{"compound": "Zn(C2H5)2 on Ni(111)", "method": "rev-vdW-DF2", "remark": "some starts fell apart, so it may be short-lived", "shortest bond from adsorbate Zn to surface Ni [Å]": 2.44, "Zn-C bond length within the adsorbate [Å]": 2.03, "C-C bond length within the adsorbate [Å]": 1.53}